Computed values

Task: estimate the rev-vdW-DF2 result for a neutral Mo-on-Ta antisite (Mo_Ta) in hexagonal Mo1 Se2 Ta1 Te2 (P-6m2, no. 187) (simulation box of 24 atoms) (remark: doubtful).
Answer: density of states within about 0.4 eV of the Fermi level 0.414 states/eV per atom

Q: What does DFT-PBEsol give for a substitutional Y impurity at the Gd site (Y_Gd) in hexagonal Co5 Gd1 (P6/mmm, no. 191) (1/6 substitution) (remark: not the ground state)?
A: The density of states within about 0.4 eV of the Fermi level is 1.480 states/eV per atom, the spin polarisation near the Fermi level is -64.52 %, the net spin moment of the cell is 76.19 μB and the largest spin moment on one atom is 6.762 μB.

Task: estimate the DFT-PBE result for InAlPSb (R3m).
Answer: density of states within about 0.4 eV of the Fermi level 0.113 states/eV per atom

Task: estimate the DFT (LDA) result for Hf4C3N (Pm-3m).
Answer: density of states within about 0.4 eV of the Fermi level 0.198 states/eV per atom

Q: What does DFT-PBE give for a neutral Hf vacancy in Hf2S (P63/mmc) (24-atom cell) (remark: doubtful)?
A: The density of states within about 0.4 eV of the Fermi level is 0.501 states/eV per atom.

Task: estimate the WC result for triclinic As3 Nb2 P1 Ta2 (P1, no. 1).
Answer: density of states within about 0.4 eV of the Fermi level 0.234 states/eV per atom

Q: What does DFT-r2SCAN give for Pt4GeSi3 (Pm)?
A: The density of states within about 0.4 eV of the Fermi level is 0.248 states/eV per atom.

Q: What does PBE+D3(BJ) give for half-Heusler MgCuSn (remark: doubtful)?
A: The density of states within about 0.4 eV of the Fermi level is 0.353 states/eV per atom.

Q: What does AM05 give for a neutral Si-on-Ni antisite in CoNiSi4 (R-3m) (24-atom cell)?
A: The density of states within about 0.4 eV of the Fermi level is 0.265 states/eV per atom.

Task: estimate the MS2 result for trigonal Al2 Hf3 N2 Zr1 (P3m1, no. 156).
Answer: density of states within about 0.4 eV of the Fermi level 0.328 states/eV per atom

Q: What does DFT-PBE give for Mg3As2P4 (P-43m)?
A: The density of states within about 0.4 eV of the Fermi level is 0.279 states/eV per atom.

Q: What does DFT-PBEsol give for a neutral native Li interstitial (Li_i) in 9R lithium (R-3m, no. 166) (simulation box of 48 atoms)?
A: The density of states within about 0.4 eV of the Fermi level is 0.443 states/eV per atom.

Task: estimate the vdW-DF result for trigonal Nb2 S5 Se3 W2 (P3m1, no. 156) (remark: doubtful).
Answer: density of states within about 0.4 eV of the Fermi level 0.371 states/eV per atom

Task: estimate the DFT-PBE result for a substitutional Cd impurity at the Ga site (Cd_Ga) (next to 1 As and 3 Sb) in trigonal As1 Ga3 Sb2 (P3m1, no. 156) (1/12 substitution).
Answer: density of states within about 0.4 eV of the Fermi level 0.133 states/eV per atom

Task: estimate the GFN1-xTB (tight binding) result for a neutral missing C atom (v_C) in tetragonal C1 Si3 (P-4m2, no. 115) (simulation box of 32 atoms).
Answer: density of states within about 0.4 eV of the Fermi level 0.178 states/eV per atom

Q: What does DFT-PBEsol give for substitutional Sb (Sb_Ge) in diamond-cubic germanium (1/32 substitution)?
A: The density of states within about 0.4 eV of the Fermi level is 0.137 states/eV per atom.

Task: estimate the DFT (LDA) result for a neutral native Zr interstitial (Zr_i) in cubic H7 O1 Zr4 (P-43m, no. 215) (simulation box of 24 atoms).
Answer: density of states within about 0.4 eV of the Fermi level 0.253 states/eV per atom

Q: What does DFT-PBEsol give for a neutral missing P atom (v_P) in antifluorite dirhodium phosphide (simulation box of 24 atoms)?
A: The density of states within about 0.4 eV of the Fermi level is 0.560 states/eV per atom.

Q: What does PW91 give for Ga substituting for In in L12 Pt3In (Pm-3m) (1 in 8)?
A: The density of states within about 0.4 eV of the Fermi level is 0.650 states/eV per atom.

Task: estimate the DFT-r2SCAN result for a substitutional As impurity at the Ge site (As_Ge) in cubic Ge3 Sn5 (P-43m, no. 215) (1/12 substitution).
Answer: density of states within about 0.4 eV of the Fermi level 0.117 states/eV per atom

Task: estimate the DFT-PBEsol result for a neutral Ir-on-Sc antisite (Ir_Sc) in cubic Laves phase ScIr2 (simulation box of 24 atoms).
Answer: density of states within about 0.4 eV of the Fermi level 0.869 states/eV per atom

Task: estimate the vdW-DF-C09 result for hexagonal C1 N2 Ta3 (P-6m2, no. 187).
Answer: density of states within about 0.4 eV of the Fermi level 0.397 states/eV per atom

Q: What does DFT (LDA) give for a neutral Re vacancy (site 1 of 2) in Re (P63/mmc) (36-atom cell)?
A: The density of states within about 0.4 eV of the Fermi level is 0.819 states/eV per atom.

Task: estimate the DFT (LDA) result for a neutral Zr-on-Ti antisite (Zr_Ti) in rhombohedral N2 Ti1 Zr1 (R-3m, no. 166) (simulation box of 28 atoms).
Answer: density of states within about 0.4 eV of the Fermi level 0.397 states/eV per atom